Compound	Space group	System	Theory	Remark	Result
InVTiC	P-3m1, No. 164	zinc atom occupying an indium lattice site, 1 out of 8	HSE06	-	density of states within about 0.4 eV of the Fermi energy 0.386 states/eV per atom
Ca2Cu4ZnGe3	P-4m2	-	r2SCAN	-	density of states within about 0.4 eV of the Fermi energy 0.381 states/eV per atom
paramelaconite (Cu4O3)	-	nitrogen atom occupying an oxygen lattice site (site 1 of 2), 8.33% N substitution	LDA+U	-	density of states within about 0.4 eV of the Fermi energy 0.188 states/eV per atom; spin polarisation near the Fermi level -58.82 %; net magnetic moment of the simulation cell (spin only) 1.001 Bohr magnetons; maximum local spin moment 0.601 Bohr magnetons
Ir3TiLa2Si4	P-4m2, No. 115	neutral iridium monovacancy (5-fold site), 30-atom host supercell	rev-vdW-DF2	-	density of states within about 0.4 eV of the Fermi energy 0.622 states/eV per atom
Sn4IrRuCa2	Amm2, No. 38	hafnium atom occupying a calcium lattice site (next to 3 Ir and 10 Sn), 1 out of 8	LDA	-	density of states within about 0.4 eV of the Fermi energy 0.470 states/eV per atom
MoNi6Al	P4/mmm	neutral Mo-on-Al antisite, 32-atom cell	r²SCAN+SOC	-	density of states within about 0.4 eV of the Fermi energy 0.955 states/eV per atom
Zn2Zr3Sc2	R3m, No. 160	-	BEEF-vdW	doubtful: the average over energy may be far from the value at the Fermi level itself, and can even change the other way	density of states within about 0.4 eV of the Fermi energy 0.786 states/eV per atom
Al2CuMo	Cmmm, No. 65	neutral molybdenum-on-copper antisite defect, 32-atom host supercell	r²SCAN+rVV10	-	density of states within about 0.4 eV of the Fermi energy 0.435 states/eV per atom
RhLaSb2	C2/m, No. 12	nickel atom occupying a rhodium lattice site, 1 out of 8	HSE06	-	density of states within about 0.4 eV of the Fermi energy 0.431 states/eV per atom
Mo2V3	R-3m, No. 166	-	HSE06	-	density of states within about 0.4 eV of the Fermi energy 0.706 states/eV per atom
AuNiY	P2_1/c, No. 14	-	r²SCAN+SOC	-	density of states within about 0.4 eV of the Fermi energy 0.641 states/eV per atom
Ti5Ru8Al3	P2/m	Zn substituting for Al (site 2 of 2), 1 in 6	PBEsol	-	density of states within about 0.4 eV of the Fermi energy 0.484 states/eV per atom
Cu2YMg	Fm-3m, No. 225	titanium atom occupying an yttrium lattice site, 1 out of 8	HSE06	-	density of states within about 0.4 eV of the Fermi energy 0.575 states/eV per atom
PdSc	Pm-3m, No. 221	gold atom occupying a palladium lattice site, 1 out of 16	r2SCAN	-	density of states within about 0.4 eV of the Fermi energy 0.644 states/eV per atom
TiTa2Nb5	I4/mmm	neutral Nb vacancy (next to 8 Nb), 32-atom cell	r2SCAN	-	density of states within about 0.4 eV of the Fermi energy 1.423 states/eV per atom
NiIrY2B2N2	P-4m2, No. 115	neutral boron-on-nickel antisite defect, 32-atom host supercell	PBEsol	-	density of states within about 0.4 eV of the Fermi energy 0.295 states/eV per atom
SnTaTi2	P4_2/mmc, No. 131	neutral tin monovacancy, 32-atom host supercell	PBEsol	-	density of states within about 0.4 eV of the Fermi energy 1.438 states/eV per atom
La2Rh3Au	R-3m	neutral Rh-on-La antisite, 24-atom cell	PBEsol	-	density of states within about 0.4 eV of the Fermi energy 0.720 states/eV per atom
AlPt4Sr2Ge3	P-4m2, No. 115	silicon atom occupying a germanium lattice site (4-fold site), 1 out of 12	LDA	-	density of states within about 0.4 eV of the Fermi energy 0.543 states/eV per atom
LaMg8Sb6	R-3, No. 148	bismuth atom occupying an antimony lattice site, 1 out of 12	HSEsol	-	density of states within about 0.4 eV of the Fermi energy 0.182 states/eV per atom
CuSbSnS4	Imma, No. 74	lead atom occupying an antimony lattice site, 1 out of 4	PBEsol	-	density of states within about 0.4 eV of the Fermi energy 0.282 states/eV per atom
In3AuPd5	P6_3/mcm, No. 193	neutral palladium monovacancy (11-fold site), 36-atom host supercell	vdW-DF-C09	-	density of states within about 0.4 eV of the Fermi energy 0.357 states/eV per atom
1T-palladium diselenide	-	nickel atom occupying a palladium lattice site, 1 out of 9	r2SCAN	-	density of states within about 0.4 eV of the Fermi energy 0.383 states/eV per atom
Ni4PdSc5	P4/mmm, No. 123	-	PBEsol	-	density of states within about 0.4 eV of the Fermi energy 0.676 states/eV per atom
Sc2TeS	R3m, No. 160	neutral sulfur-on-tellurium antisite defect, 28-atom host supercell	mBEEF	doubtful: the average over energy may be far from the value at the Fermi level itself, and can even change the other way	density of states within about 0.4 eV of the Fermi energy 0.408 states/eV per atom
CuAu2Pd5	I4/mmm, No. 139	platinum atom occupying a gold lattice site, 25% Pt substitution	LDA	doubtful: the k-mesh, or the interpolation on it, may be too coarse	density of states within about 0.4 eV of the Fermi energy 1.123 states/eV per atom
In3Y9N2	P-3m1, No. 164	oxygen atom occupying a nitrogen lattice site, 1 out of 4	r2SCAN	-	density of states within about 0.4 eV of the Fermi energy 0.722 states/eV per atom
Pt3TiSe8	P-3m1, No. 164	neutral titanium-on-platinum antisite defect (site 1 of 2), 36-atom host supercell	rMS-RPBEl	doubtful: the average over energy may be far from the value at the Fermi level itself, and can even change the other way	density of states within about 0.4 eV of the Fermi energy 0.293 states/eV per atom
TiZr5C6	C2/m, No. 12	-	vdW-DF-C09	-	density of states within about 0.4 eV of the Fermi energy 0.163 states/eV per atom
pentamagnesium digallide	C2/c, No. 15	cadmium atom occupying a gallium lattice site, 1 out of 8	AM05	-	density of states within about 0.4 eV of the Fermi energy 0.340 states/eV per atom
AlTiLa3S7	P6_3, No. 173	-	r²SCAN+rVV10	doubtful: the cell's symmetry or starting geometry may have kept it from a lower structure	density of states within about 0.4 eV of the Fermi energy 0.205 states/eV per atom; spin polarisation near the Fermi level 92.69 %
In2PAs	P4/mmm, No. 123	selenium atom occupying an arsenic lattice site, 1 out of 8	r2SCAN	-	density of states within about 0.4 eV of the Fermi energy 0.444 states/eV per atom